Simulation summary

PBEsol predicts that Sc3GeN2 (space group P63/mmc) (at 6 GPa) has a density of electronic states g(E) within roughly 0.4 eV on either side of the Fermi level of 0.194 states/eV per atom.

r²SCAN gives Y₇LuC₃N (space group R3m) a density of electronic states g(E) within roughly 0.4 eV on either side of the Fermi level of 0.669 states/eV per atom.

MS1 gives Ru₂Ir₉Co (space group P4/mmm) (-1.2% biaxial strain in the (001) plane) a density of electronic states g(E) within roughly 0.4 eV on either side of the Fermi level of 0.861 states/eV per atom and an electron spin polarization in an energy window around EF of 2.89 %.

r²SCAN-L predicts that W₃GaC₂ (space group P6₃/mmc) has a density of electronic states g(E) within roughly 0.4 eV on either side of the Fermi level of 0.617 states/eV per atom.